{"formula": "B₃PAsSb", "sg": "No. 8", "xc": "HSE06", "calculated band gap [eV]": 1.28}
{"formula": "ordered In₀.₅Ga₀.₅Se₀.₅Te₀.₅", "sg": "No. 186", "case": "freestanding sheet, 2 ML", "xc": "r2SCAN+rVV10", "cleavage energy [J/m²]": 0.26}
{"formula": "Hf3Zr4TiN8", "sg": "Cm", "case": "neutral Hf-on-Zr antisite (site 1 of 4), 48-atom cell", "xc": "r2SCAN", "density of states within about 0.4 eV of the Fermi level [states/eV per atom]": 0.330}
{"formula": "Ag₃Cu₇", "sg": "No. 99", "xc": "PBEsol", "density of states within about 0.2 eV of the Fermi level [states/eV per atom]": 0.300}
{"formula": "FeCo₃Ni₂", "sg": "No. 2", "xc": "EAM (force field)", "volume [Å³ per atom]": 11.1}
{"formula": "filled skutterudite CeRu₄P₁₂", "case": "neutral phosphorus monovacancy (VP), supercell of 34 atoms", "xc": "PBEsol", "mean outward shift of the defect site's first shell of neighbours [Å]": 0.028, "largest shift of a host atom [Å]": 0.202}
{"formula": "Co₄NiCu", "sg": "No. 156", "xc": "PBEsol", "bulk modulus [GPa]": 218}
{"formula": "SrLaNiO₄", "sg": "No. 63", "case": "zirconium substitutional on lanthanum (ZrLa), site fraction 1/4", "xc": "BLYP", "density of states within about 0.4 eV of the Fermi level [states/eV per atom]": 0.217, "spin polarisation near the Fermi level [%]": -2.33, "net spin moment of the cell [μB]": 3.938, "largest spin moment on one atom [μB]": 1.125}
{"formula": "MoAs₂", "sg": "No. 12", "case": "(110) slab, 9.1-Å-thick slab", "xc": "r2SCAN", "surface energy [J/m²]": 1.12}
{"formula": "orthorhombic MgGeN2", "sg": "Pna21", "xc": "PBEsol", "hole mass (harmonic mean over directions) [m_e]": 0.594}
{"formula": "ordered Mg₀.₅Cd₀.₅Se₀.₅Te₀.₅", "sg": "No. 160", "xc": "PBEsol", "energy of formation [eV per atom]": -0.75}
{"formula": "MgCd₅S₂Se₄", "sg": "No. 146", "xc": "DD-RSH-CAM", "calculated widest gap near the Fermi level [eV]": 2.517, "calculated gap between filled and empty levels [eV]": 2.517}